Crystal & Case & Method & Remark & Result \\
\hline
a free-standing (100) film of 12 cation layers cut from monoclinic (P21/c) HfO2 & bare & one-shot HSE06 on r²SCAN+rVV10 orbitals and geometries & not checked against measurements & surface energy (mean of both faces) 1.82 J/m²; energy relative to the bulk monoclinic (P21/c) phase 258.2 meV per cation \\
polar o-phase (Pca21) Hf₀.₅Zr₀.₅O₂ (010) film with 6 layers of metal ions and vacuum on both sides & c is the polar axis, cation planes alternate between Hf and Zr, in-plane strain -3% (biaxial), nothing adsorbed & one-shot HSE06 on r²SCAN+rVV10 orbitals and geometries & not checked against measurements & surface energy (mean of both faces, relative to the equally strained crystal) 1.82 J/m²; energy relative to the bulk monoclinic (P21/c) phase without strain 621.5 meV per cation; energy of the equally strained crystal that it was cut from relative to the bulk monoclinic (P21/c) phase without strain 148.8 meV per cation \\
freestanding ZrO₂ membrane with (1̄11) faces and 5 cation layers, derived from the monoclinic P21/c polymorph & adsorbate density 4 HF/44 Å² on each face & LDA on r²SCAN+rVV10 geometries & not checked against measurements & surface energy (mean of both faces, relative to the crystal and free HF at 0 K) -1.29 J/m²; energy relative to the bulk monoclinic (P21/c) phase and free HF at 0 K -357.6 meV per cation; energy change from the bare film (per HF taken up, negative if favorable) -1.790 eV \\
free-standing TiO₂(100) thin film (rutile, P42/mnm, 6 cation layers) & 8 adsorbed H₂O per face in a 2×2 cell (54 Å²) & PBEsol on r²SCAN+rVV10 geometries & the same calculation in r2SCAN+rVV10 missed its lab check & surface energy (mean of both faces, relative to the crystal and free H2O at 0 K) -1.15 J/m²; energy change from the bare film (per H2O taken up, negative if favorable) -0.829 eV \\